Calculated properties

| Compound | Space group | Method | Remark | Result |
|---|---|---|---|---|
| AuInO2 | R-3m | LDA+U | - | calculated bandgap 0.0 eV |
| Ru3Si | Fm-3m | HSE06 | without LO-TO splitting | highest optical phonon frequency at Γ 249 1/cm |
| A15 Ta3Sn | - | r²SCAN-L | - | D(E) averaged from about 0.2 eV below to about 0.2 eV above EF 1.175 states/eV per atom |
| tetragonal SbOBr | No. 129 | HSE06 | doubtful: it relaxed to a cell whose proportions differ from the given one's by over 8% | volume per atom 22 Å^3/atom |